According to DFT-PBEsol, Al4PtIr3 [R-3m] has a cell volume per atom of 13.7 Å^3/atom.
At the DFT-PBEsol level, ordered In0.25Al0.75P0.5As0.5 [Cmm2] shows a cell volume per atom of 22.8 Å^3/atom.